formula & symmetry & system & theory & result \\
\hline
Na$_5$HF$_4$ & C2/m & -0.5% biaxial strain in the (010) plane & HSE & longest distance from Na to its first shell of neighbours 2.355 Å; strain normal to the (010) plane 0.289 % \\
α-NaHg & - & at 4 GPa & GGA-PBEsol & longest distance from Na to its first shell of neighbours 4.303 Å; change in volume -13.59 % \\